Computed values

| formula | system | method | remark | result |
|---|---|---|---|---|
| Al-substituted polar orthorhombic HfO₂ with Al on 6.25% of cation sites and 1.56% of the O sites vacant to compensate it | Hf₃₀Al₂O₆₃ SQS (one configuration), (111) film strained biaxially by -2%, collective polarization reversal, o-t-o path | r²SCAN+rVV10 | not checked against measurements; the polar phase is strongly distorted; the tetragonal structure is distorted | switching barrier 41.2 meV per formula unit; energy of the reversed state relative to the start, with the dopants left in place 34.8 meV per formula unit; spontaneous polarization (half the charge switched along c) 40.9 μC/cm²; spontaneous polarization (normal to the film) 24.7 μC/cm² |
| wurtzite AlN alloyed with In at 16.7% of the cation sites | (0001)-oriented film at +2% epitaxial strain, biaxial, one Al₄₀In₈N₄₈ special quasirandom structure, uniform switching through the hexagonal layered (h-BN-type) phase | LDA | not checked against measurements | switching barrier 344.8 meV per formula unit; energy of the reversed state relative to the start, with the dopants left in place 0.1 meV per formula unit; spontaneous polarization (half the charge switched along c) 122.6 μC/cm² |
| wurtzite Al₀.₆₇Sc₀.₃₃N alloyed with Ga at 8.33% of the cation sites | (0001)-oriented film at +1% epitaxial strain, biaxial, one Al₂₈Sc₁₆Ga₄N₄₈ special quasirandom structure, uniform switching through the hexagonal layered (h-BN-type) phase | r²SCAN+rVV10 | not checked against measurements | switching barrier 183.5 meV per formula unit; energy of the reversed state relative to the start, with the dopants left in place 2.4 meV per formula unit |
| polar orthorhombic (Pca21) HfO2 with N on 3.12% of the anion sites and compensating vacancies on 1.56% of the O sites | stress-free, Hf32O61N2 cell, uniform polarization reversal with oxygen crossing the cation planes, through Pbcm | HSE06 on r²SCAN+rVV10 geometries | not checked against measurements | switching barrier 206.6 meV per formula unit |
| wurtzite Ga₀.₇₅Sc₀.₂₅N alloyed with B at 8.33% of the cation sites | cell relaxed to zero stress, single Ga₃₂Sc₁₂B₄N₄₈ SQS, lowest-energy polarization inversion path found with no imposed uniformity, 48 f.u. | PBEsol | not checked against measurements | switching barrier 66.8 meV per formula unit |
| wurtzite AlN alloyed with Sc at 16.7% of the cation sites | (0001)-oriented film at +1% epitaxial strain, biaxial, one Al₄₀Sc₈N₄₈ special quasirandom structure, uniform switching through the hexagonal layered (h-BN-type) phase | LDA | not checked against measurements | switching barrier 217.7 meV per formula unit; energy of the reversed state relative to the start, with the dopants left in place 0.8 meV per formula unit |
| Ge-doped wurtzite Al₀.₇₅Sc₀.₂₅N with Ge on 12.5% of cation sites and charge-compensating vacancies on 4.17% of cation sites | cell relaxed to zero stress, single Al₂₈Sc₁₂Ge₆N₄₈ SQS, lowest-energy polarization inversion path found with no imposed uniformity, 48 f.u. | r²SCAN+rVV10 | not checked against measurements | switching barrier 61.8 meV per formula unit |
| polar orthorhombic (Pca21) Hf₀.₅Zr₀.₅O₂ with In on 3.12% of the cation sites and Ta on 3.12% of the cation sites | stress-free, one Hf₁₅Zr₁₅InTaO₆₄ SQS, homogeneous ferroelectric reversal, oxygen shifting across the cation planes via the Pbcm phase | HSE06 on r²SCAN+rVV10 geometries | not checked against measurements | switching barrier 180.2 meV per formula unit |
| Ca-substituted polar orthorhombic HfO₂ with Ca on 3.12% of cation sites and 1.56% of the O sites vacant to compensate it | (001) epitaxial film, biaxial strain of 0%, alloy modelled by one Hf₃₁CaO₆₃ SQS, spatially uniform switching where the spacer layers turn polar and the polar layers turn into spacers | r²SCAN+rVV10 | not checked against measurements; the band's highest image may be no saddle | switching barrier 71.9 meV per formula unit |
| wurtzite Al0.75Sc0.25N with Ga on 8.33% of the cation sites | (0001) film at 0% biaxial strain, one quasi-random Al32Sc12Ga4N48 cell, lowest unconstrained path found for polarization reversal in 48 formula units | LDA | not checked against measurements | switching barrier 76.1 meV per formula unit |
| wurtzite AlN alloyed with Sc at 8.33% of the cation sites | (0001)-oriented film at -2% epitaxial strain, biaxial, one Al₄₄Sc₄N₄₈ special quasirandom structure, uniform switching through the hexagonal layered (h-BN-type) phase | LDA | not checked against measurements | switching barrier 516.7 meV per formula unit; energy of the reversed state relative to the start, with the dopants left in place 0.0 meV per formula unit |
| polar orthorhombic (Pca21) Hf₀.₅Zr₀.₅O₂ with Gd on 12.5% of the cation sites and Nb on 12.5% of the cation sites | cell relaxed to zero stress, single Hf₁₂Zr₁₂Gd₄Nb₄O₆₄ SQS, lowest-energy polarization inversion path found with no imposed uniformity, 32 f.u. | r²SCAN+rVV10 | not checked against measurements | switching barrier 15.3 meV per formula unit |